Compound, Case, Functional, Remark, Mean energy of the lowest minority-spin Zr d level in the conduction band above the valence band edge [eV], "Ed,min − EV for the lowest minority-spin Zr d level in the conduction band [eV]", "top of the lowest Zr d level for minority spin inside the conduction band, VBM-referenced [eV]", Electron filling of the lowest spin-minority Zr d-derived level in the conduction band [%], Localization on Zr of the lowest minority-spin Zr d level in the CB [%]
"Zr-doped GaN (P63mc, 6.25% of Ga sites substituted, 2.7×10²¹ cm⁻³)", "periodic array of neutral dopants, at the undoped r2SCAN lattice, no spin-orbit coupling", LAK on r2SCAN geometries, "not checked against measurements; dopant states pin the Fermi level, so the carrier count is an estimate", 4.66, 4.53, 4.73, 0.0, 67